At the HSE06 level, CrB-type YSi (Cmcm) (-4.5% uniaxial strain along [010]) shows a theoretical electronic band gap of 0.00 eV. Measurements on unstrained YSi (Cmcm) find a band gap of 0 eV (metallic, no gap).

At the r²SCAN level, CdIn2S4 (P-42m) (remark: without LO-TO splitting) shows an ω_max(Γ) of 323 cm⁻¹. Experimentally, CdIn2S4 (spinel, Fd-3m) has a highest zone-centre phonon of 374 cm⁻¹ (76 K, A1g, Raman).